DFT results

- polar orthorhombic HfO2 (Pca21), F on the O site adjacent to Al on the Hf site, charge +1, spin 1/2, on the O site with 3 Hf at a mean 2.10 Å, about C1 symmetry, nucleus: Hf with 7 O at 2.01 to 2.55 Å, 2.55 Å from the atom with the most spin: DD-PBE0 on HSE06 geometries (remark: a lower, rearranged state exists; the electron may be partly the host's own) integrated spin magnetization in the atom's Voronoi volume -0.001 electrons
- 4H-SiC (P63mc), Ti on Si's site next to interstitial O, 4H polytype, charge -1, spin 1/2, on the quasi-cubic site of Si, about Cs symmetry, nucleus: Si with 4 C at 1.87 to 1.89 Å, 5.21 Å from the atom with the most spin: HSE06 (remark: this charge is never the stable one; sensitive to the k-mesh) integrated spin magnetization in the atom's Voronoi volume 0.006 electrons, s-projected spin magnetization within the atom's PAW sphere 0.001 electrons, p-orbital spin population in the atom's PAW sphere 0.001 electrons, d-orbital spin population in the atom's PAW sphere 0.001 electrons
- diamond cubic Si, interstitial Rh, charge +1, spin 1, about Td symmetry, nucleus: Si with 4 Si at 2.35 Å, 4.75 Å from the atom with the most spin, mean of 4 alike: HSE06 integrated spin magnetization in the atom's Voronoi volume -0.001 electrons